Computed values

Within GGA-PBEsol, Mn2Sn (P-62m) (spins ferromagnetic) is found to have a lattice constant a of 7.327 Å, a lattice constant c of 3.064 Å, a density of 7.994 g/cm³ and a mean distance to the nearest neighbour of 2.654 Å.

Within GGA-PBEsol, RuPd3Ge4 (Pm) is found to have a density of states within about 0.2 eV of the Fermi level of 0.339 states/eV per atom.

Within GGA-PBEsol, CoAgRu5 (R3m) is found to have a density of 11.84 g/cm³, a mean distance to the nearest neighbour of 2.592 Å, a lattice constant a of 2.667 Å, a lattice constant c of 45.92 Å and a mean distance from the Ru site to its 12 nearest neighbours of 2.662 Å.

KSbBr4 (C2/m) was studied in SevenNet-0+D3(BJ) (machine-learned potential), where its volume equals 34.1 Å³/atom.